Computed values

interstitial H in amorphous Ga-Zn oxide (Ga:Zn = 1:5) was studied in HSE06 (relaxed in HSE06) + transition-state theory with r²SCAN prefactors (remark: a learned potential made the glass; the activation energy is too high, to judge by measurements), where its standard deviation among samples of the activation energy of the defect diffusivity D, charge +1, 100 to 400 °C equals 0.22 eV.
hydrogen interstitial (H_i) in low-density amorphous InGaZnO4, density 5.24 g/cc was studied in HISS + transition-state theory with r²SCAN prefactors (remark: a learned potential made the glass; the activation energy is too high, to judge by measurements), where its standard deviation among samples of the activation energy of the defect diffusivity D, charge +1, 100 to 400 °C equals 0.17 eV.